DFT results

compound; case; theory; remark; quadrupole coupling C_Q of ²H [MHz]; field-gradient asymmetry η
amorphous In-Ga-Zn-O (In:Ga:Zn = 1:1:4); "H atom (neighbours Zn at 1.57 Å (which has 3 O), In at 2.02 Å (4 O); nearest O at 2.36 and 2.54 Å) at an O vacancy with one H 3.6 Å away (charge -1; as H on metal; the missing O was bonded to 2 In and 2 Zn; the metals nearest to the vacant site are In at 1.8 Å, In at 2.1 Å, Zn at 2.3 Å, Zn at 2.4 Å and In at 3.5 Å)"; HSE06 on r2SCAN geometries; "such values missed their lab check, which had only other elements; a learned potential made the glass; it may ionize in a larger cell; metals trap two of the electrons, and in HSE06 such forms are almost never as stable as charge +1"; 0.080; 0.24
amorphous In-Ga-Zn oxide (In:Ga:Zn = 5:1:6); "H atom (neighbours Zn at 1.60 Å (which has 3 O), Zn at 1.72 Å (4 O); nearest O at 2.66 and 2.70 Å) at interstitial H (charge -1; as H on metal; nearest metals Zn at 1.6 Å, Zn at 1.7 Å, In at 3.1 Å, In at 3.4 Å and Zn at 3.4 Å)"; HSE06 on r2SCAN geometries; "such values missed their lab check, which had only other elements; a learned potential made the glass; usually not the lowest form at this charge; includes a lasting rearrangement of the glass"; 0.070; 0.47
amorphous In-Ga-Zn oxide (In:Ga:Zn = 2:1:1); "H atom (neighbours In at 1.83 Å (which has 5 O), In at 1.91 Å (5 O); nearest O at 2.45 and 2.56 Å) at interstitial H (charge -1; as H on metal; nearest metals In at 1.8 Å, In at 1.9 Å, Zn at 2.7 Å, Zn at 3.0 Å and In at 3.2 Å)"; LAK on r2SCAN geometries; "such values missed their lab check, which had only other elements; a learned potential made the glass; usually not the lowest form at this charge"; 0.058; 0.39
amorphous InGaO_x (In/Ga = 1/2); "H atom (of a hydroxyl; nearest O at 0.985 and 1.82 Å; its O has Ga at 1.95 Å (which has 5 O), In at 2.21 Å (5 O)) at interstitial H (charge -1; as a hydroxyl; nearest metals Ga at 2.4 Å, Ga at 2.6 Å, In at 2.6 Å, Ga at 2.7 Å and In at 3.0 Å)"; LAK on r2SCAN geometries; "such values missed their lab check, which had only other elements; a learned potential made the glass; metals trap two of the electrons, and in HSE06 such forms are almost never as stable as charge +1"; 0.229; 0.05
amorphous InGaO_x (In/Ga = 1/1); "H atom (of a hydroxyl; nearest O at 1.004 and 1.64 Å; its O has Ga at 1.94 Å (which has 4 O), In at 2.28 Å (6 O), In at 2.40 Å (4 O)) at interstitial H (charge -1; as a hydroxyl; nearest metals Ga at 2.3 Å, Ga at 2.6 Å, In at 2.6 Å, Ga at 2.6 Å and In at 2.7 Å)"; HSE06 on r2SCAN geometries; "such values missed their lab check, which had only other elements; a learned potential made the glass; metals trap two of the electrons, and in HSE06 such forms are almost never as stable as charge +1; includes a lasting rearrangement of the glass"; 0.181; 0.07
amorphous In-Ga-Zn oxide (In:Ga:Zn = 2:3:1); "H atom (neighbours Ga at 1.56 Å (which has 3 O); nearest O at 2.25 and 2.35 Å) at interstitial H (charge -1; as H on metal; nearest metals Ga at 1.6 Å, Ga at 2.3 Å, Ga at 2.5 Å, Ga at 2.7 Å and Ga at 3.0 Å)"; LAK on r2SCAN geometries; "such values missed their lab check, which had only other elements; a learned potential made the glass; usually not the lowest form at this charge"; 0.079; 0.17
amorphous Ga-Zn oxide (Ga:Zn = 1:1); "H atom (of a hydroxyl; nearest O at 0.985 and 1.78 Å; its O has Ga at 1.88 Å (which has 4 O), Zn at 1.99 Å (4 O)) at interstitial H (charge -1; as a hydroxyl; nearest metals Zn at 2.4 Å, Ga at 2.5 Å, Ga at 2.6 Å, Zn at 2.6 Å and Ga at 2.9 Å)"; HSE06 on r2SCAN geometries; "such values missed their lab check, which had only other elements; a learned potential made the glass; metals trap two of the electrons"; 0.231; 0.07
amorphous In-Ga oxide (In:Ga = 2:1); "H atom (of a hydroxyl; nearest O at 0.979 and 1.89 Å; its O has In at 2.19 Å (which has 6 O), In at 2.34 Å (6 O), In at 2.49 Å (6 O)) at interstitial H (charge +1; as a hydroxyl; nearest metals In at 2.5 Å, In at 2.7 Å, In at 2.7 Å, In at 2.8 Å and In at 2.9 Å)"; HSE06 on r2SCAN geometries; "such values missed their lab check, which had only other elements; a learned potential made the glass"; 0.253; 0.05
amorphous In-Ga-Zn-O (In:Ga:Zn = 1:2:1); "H atom (neighbours Ga at 1.59 Å (which has 3 O), In at 1.95 Å (5 O); nearest O at 2.66 and 2.66 Å) at an O vacancy holding one H (charge -1; as H on metal; the missing O was bonded to 1 In and 2 Ga; nearest metals Ga at 1.9 Å, In at 2.0 Å, Ga at 2.5 Å, Zn at 2.7 Å and In at 3.1 Å)"; LAK on r2SCAN geometries; "such values missed their lab check, which had only other elements; a learned potential made the glass; metals trap two of the electrons, and in HSE06 such forms are almost never as stable as charge +1; includes a lasting rearrangement of the glass"; 0.090; 0.18
amorphous In-Ga-Zn oxide (In:Ga:Zn = 4:1:1); "H atom (of a hydroxyl; nearest O at 1.019 and 1.58 Å; its O has Ga at 1.94 Å (which has 4 O), In at 2.20 Å (3 O), In at 2.32 Å (6 O)) at interstitial H (charge -1; as a hydroxyl; nearest metals Ga at 2.5 Å, Ga at 2.5 Å, In at 2.6 Å, In at 2.7 Å and In at 2.8 Å)"; r2SCAN; "such values missed their lab check, which had only other elements; a learned potential made the glass; the structure isn't a minimum in HSE06; metals trap two of the electrons, and in HSE06 such forms are almost never as stable as charge +1"; 0.155; 0.06
amorphous GaZnO_x (Ga/Zn = 2/1); "H atom (of a hydroxyl; nearest O at 0.994 and 1.66 Å; its O has Ga at 1.86 Å (which has 5 O), Ga at 1.93 Å (5 O)) at interstitial H (charge -1; as a hydroxyl; nearest metals Ga at 2.4 Å, Ga at 2.4 Å, Ga at 2.7 Å, Zn at 2.8 Å and Ga at 3.1 Å)"; LAK on r2SCAN geometries; "such values missed their lab check, which had only other elements; a learned potential made the glass; metals trap two of the electrons; includes a lasting rearrangement of the glass"; 0.201; 0.11
amorphous GaZnO_x (Ga/Zn = 1/5); "H atom (neighbours Zn at 1.61 Å (which has 3 O), Ga at 1.72 Å (4 O); nearest O at 2.46 and 2.59 Å) at interstitial H (charge -1; as H on metal; nearest metals Zn at 1.6 Å, Ga at 1.7 Å, Ga at 3.1 Å, Zn at 3.2 Å and Zn at 3.4 Å)"; LAK on r2SCAN geometries; "such values missed their lab check, which had only other elements; a learned potential made the glass; usually not the lowest form at this charge"; 0.082; 0.26
amorphous InGaO_x (In/Ga = 1/5); "H atom (of a hydroxyl; nearest O at 0.969 and 2.34 Å; its O has Ga at 1.87 Å (which has 4 O), Ga at 1.99 Å (5 O)) at interstitial H (charge +1; as a hydroxyl; nearest metals Ga at 2.4 Å, Ga at 2.5 Å, Ga at 2.6 Å, Ga at 3.0 Å and Ga at 3.4 Å)"; LAK on r2SCAN geometries; "such values missed their lab check, which had only other elements; a learned potential made the glass"; 0.285; 0.06
amorphous In-Ga-Zn oxide (In:Ga:Zn = 1:1:2); "H atom (of a hydroxyl; nearest O at 0.980 and 1.81 Å; its O has Zn at 2.00 Å (which has 4 O), Zn at 2.05 Å (3 O), Zn at 2.05 Å (6 O)) at interstitial H (charge -1; as a hydroxyl; nearest metals Zn at 2.5 Å, Zn at 2.5 Å, Zn at 2.7 Å, Ga at 2.8 Å and In at 3.1 Å)"; LAK on r2SCAN geometries; "such values missed their lab check, which had only other elements; a learned potential made the glass; it may ionize in a larger cell; metals trap two of the electrons, and in HSE06 such forms are almost never as stable as charge +1; includes a lasting rearrangement of the glass"; 0.248; 0.05
amorphous InZnO_x (In/Zn = 1/2); "H atom (neighbours Zn at 1.76 Å (which has 4 O), In at 1.91 Å (4 O); nearest O at 2.54 and 2.68 Å) at an O vacancy holding one H (charge -1; as H on metal; the missing O was bonded to 2 In and 2 Zn; nearest metals Zn at 1.9 Å, In at 1.9 Å, Zn at 2.4 Å, In at 2.6 Å and Zn at 3.0 Å)"; LAK on r2SCAN geometries; "such values missed their lab check, which had only other elements; a learned potential made the glass; it may ionize in a larger cell; metals trap two of the electrons, and in HSE06 such forms are almost never as stable as charge +1"; 0.035; 0.85
InGaZnO4 (amorphous, low density, 5.24 g/cm³); "H atom (neighbours Ga at 1.53 Å (which has 3 O); nearest O at 2.36 and 2.53 Å) at an O vacancy with one H 3.9 Å away (charge -1; as H on metal; the missing O was bonded to 2 In and 1 Ga; the metals nearest to the vacant site are In at 1.6 Å, In at 2.0 Å, In at 2.9 Å, In at 3.5 Å and Ga at 3.5 Å)"; r2SCAN; "such values missed their lab check, which had only other elements; a learned potential made the glass; metals trap two of the electrons, and in HSE06 such forms are almost never as stable as charge +1"; 0.086; 0.09
amorphous In-Ga-Zn-O (In:Ga:Zn = 5:1:3); "H atom (neighbours Zn at 1.73 Å (which has 5 O), Zn at 2.03 Å (4 O); nearest O at 2.48 and 2.75 Å; H at 1.59 Å) at two interstitial H from a split H2 (charge 0; as one H on metal and a hydroxyl; the metals nearest to either H are Zn at 1.7 Å, Zn at 2.0 Å, In at 2.5 Å, In at 2.6 Å and In at 2.6 Å)"; HSE06 on r2SCAN geometries; "such values missed their lab check, which had only other elements; a learned potential made the glass"; 0.039; 0.38
amorphous GaZnO_x (Ga/Zn = 1/2); "H atom (neighbours Ga at 1.62 Å (which has 3 O), Zn at 1.97 Å (3 O); nearest O at 2.73 and 2.78 Å) at an O vacancy holding two H (charge 0; as two H on metals; the missing O was bonded to 1 Ga and 3 Zn; nearest metals Ga at 1.8 Å, Zn at 2.1 Å, Zn at 2.2 Å, Zn at 3.1 Å and Zn at 3.2 Å)"; r2SCAN; "such values missed their lab check, which had only other elements; a learned potential made the glass; includes a lasting rearrangement of the glass"; 0.069; 0.18
amorphous InZnO_x (In/Zn = 1/5); "H atom (of a hydroxyl; nearest O at 0.968 and 1.93 Å; its O has Zn at 1.98 Å (which has 4 O), Zn at 2.01 Å (5 O), Zn at 2.14 Å (5 O)) at interstitial H (charge -1; as a hydroxyl; nearest metals Zn at 2.2 Å, Zn at 2.3 Å, Zn at 2.4 Å, Zn at 2.4 Å and Zn at 2.5 Å)"; LAK on r2SCAN geometries; "such values missed their lab check, which had only other elements; a learned potential made the glass; metals trap two of the electrons, and in HSE06 such forms are almost never as stable as charge +1; includes a lasting rearrangement of the glass"; 0.279; 0.03
amorphous InZnO_x (In/Zn = 1/1); "H atom (of a hydroxyl; nearest O at 0.978 and 2.05 Å; its O has In at 2.26 Å (which has 5 O), In at 2.27 Å (6 O), In at 2.37 Å (6 O)) at interstitial H (charge +1; as a hydroxyl; nearest metals In at 2.6 Å, In at 2.7 Å, In at 2.7 Å, In at 2.8 Å and In at 2.9 Å)"; HSE06 on r2SCAN geometries; "such values missed their lab check, which had only other elements; a learned potential made the glass"; 0.261; 0.03
amorphous Ga-Zn oxide (Ga:Zn = 5:1); "H atom (of a hydroxyl; nearest O at 0.968 and 2.68 Å; its O has Ga at 1.89 Å (which has 4 O), Ga at 1.94 Å (4 O)) at interstitial H (charge +1; as a hydroxyl; nearest metals Ga at 2.5 Å, Ga at 2.6 Å, Ga at 3.1 Å, Ga at 3.4 Å and Ga at 3.5 Å)"; HSE06 on r2SCAN geometries; "such values missed their lab check, which had only other elements; a learned potential made the glass"; 0.293; 0.09
amorphous InGaO_x (In/Ga = 3/1); "H atom (of a hydroxyl; nearest O at 0.987 and 1.79 Å; its O has In at 2.21 Å (which has 5 O), In at 2.22 Å (4 O)) at interstitial H (charge -1; as a hydroxyl; nearest metals In at 2.5 Å, In at 2.6 Å, In at 2.8 Å, In at 3.0 Å and In at 3.3 Å)"; HSE06 on r2SCAN geometries; "such values missed their lab check, which had only other elements; a learned potential made the glass; it may ionize in a larger cell; metals trap two of the electrons, and in HSE06 such forms are almost never as stable as charge +1"; 0.233; 0.06
amorphous In-Ga-Zn oxide (In:Ga:Zn = 10:1:1); "H atom (neighbours Ga at 1.64 Å (which has 3 O), Zn at 1.87 Å (4 O); nearest O at 2.70 and 2.71 Å) at an O vacancy holding two H (charge +2; as one H on metal and a hydroxyl; the missing O was bonded to 2 Ga and 1 Zn; nearest metals Ga at 1.8 Å, Zn at 1.9 Å, Ga at 2.8 Å, Ga at 3.2 Å and In at 3.5 Å)"; r2SCAN; "such values missed their lab check, which had only other elements; a learned potential made the glass"; 0.064; 0.22
amorphous In-Ga-Zn oxide (In:Ga:Zn = 3:2:1); "H atom (neighbours Zn at 1.70 Å (which has 4 O), Zn at 1.82 Å (5 O); nearest O at 2.56 and 2.63 Å) at interstitial H (charge -1; as H on metal; nearest metals Zn at 1.7 Å, Zn at 1.8 Å, Ga at 3.1 Å, Zn at 3.1 Å and Ga at 3.2 Å)"; HSE06 on r2SCAN geometries; "such values missed their lab check, which had only other elements; a learned potential made the glass; usually not the lowest form at this charge"; 0.062; 0.13
amorphous In-Ga-Zn-O (In:Ga:Zn = 1:3:6); "H atom (neighbours Ga at 1.61 Å (which has 3 O), Zn at 2.08 Å (4 O); nearest O at 2.59 and 2.67 Å) at an O vacancy holding one H (charge +1; as H on metal; the missing O was bonded to 2 Ga and 2 Zn; nearest metals Zn at 1.8 Å, Ga at 1.9 Å, Ga at 2.4 Å, Zn at 2.4 Å and Ga at 3.5 Å)"; HSE06 on r2SCAN geometries; "such values missed their lab check, which had only other elements; a learned potential made the glass"; 0.067; 0.17
amorphous In-Ga-Zn-O (In:Ga:Zn = 2:1:3); "H atom (neighbours Zn at 1.74 Å (which has 4 O), In at 1.82 Å (5 O); nearest O at 2.49 and 2.52 Å) at interstitial H (charge -1; as H on metal; nearest metals Zn at 1.7 Å, In at 1.8 Å, Zn at 2.7 Å, Zn at 2.8 Å and Zn at 3.0 Å)"; r2SCAN; "such values missed their lab check, which had only other elements; a learned potential made the glass; usually not the lowest form at this charge; includes a lasting rearrangement of the glass"; 0.076; 0.01
amorphous Ga2O3; "H atom (of a hydroxyl; nearest O at 1.021 and 1.52 Å; its O has Ga at 1.85 Å (which has 4 O), Ga at 1.93 Å (5 O)) at interstitial H (charge +1; as a hydroxyl; nearest metals Ga at 2.3 Å, Ga at 2.3 Å, Ga at 2.5 Å, Ga at 2.5 Å and Ga at 3.1 Å)"; LAK on r2SCAN geometries; "such values missed their lab check, which had only other elements; a learned potential made the glass"; 0.137; 0.12